Na at the Cd position next to a vacant Cd site (Na_Cd–Va_Cd) in zinc-blende cadmium telluride (charge -1, atom: Cd with 3 Te at 2.76 to 2.78 Å, 5.1 Å from the defect) was studied in HSE06 ΔSCF on r²SCAN geometries (remark: such values missed their lab check, which had only other elements), where its core-level Cd 3d binding-energy shift (relative to the perfect crystal) equals 0.39 eV.